First-principles data

the reaction Ru(PhEt)(chd)(g) + 4 N2H4(g) → Ru(s) + C6H6(g) + 8 HCN(g) + 10 H2(g) (PhEt: ethylbenzene, chd: 1,3-cyclohexadiene) was studied in RPBE//rev-vdW-DF2 (remark: this method missed its lab check, putting depositions too far uphill), where its electronic energy change of the reaction, ΔE equals 7.68 eV, its ΔrG at 200 °C, pi = 1 bar for every gas equals -4.50 eV, its ΔrG at 300 °C, pi = 1 bar for every gas equals -6.46 eV and its ΔrG at 400 °C, pi = 1 bar for every gas equals -8.46 eV. interstitial O in amorphous In-Ga-Zn-O with an In:Ga:Zn atomic ratio of 2:1:3 (at a site where it rests at charge 0 as a peroxide ion, with O bonded to Zn at 1.95 Å, Zn at 2.13 Å, In at 2.24 Å, and O bonded to Zn at 2.02 Å, Ga at 2.16 Å, Zn at 2.47 Å) was studied in HSE06 (relaxed in HSE06) (remark: a learned potential made the glass; not checked against measurements, and a related check on crystals missed; one site in one model; a lower form of another sort isn't counted), where its acceptor level (0/1-) below Ec equals -0.03 eV and its acceptor level (0/1-) above Ev equals 2.27 eV.